At the r²SCAN ΔSCF on r²SCAN+rVV10 geometries level, a C atom (bonded to H, 2 C and Mg; one of 2 alike) of intact adsorbed MgCp2 on bare anatase TiO2(101) (coverage 0.86 per nm²) (remark: its lab check passed, but had no case like this; partly dissociated, with a bond stretched by over 18%) shows a core-level C 1s binding energy (from the vacuum level of the adsorbate-free surface, calibrated to one measured line) of 288.81 eV.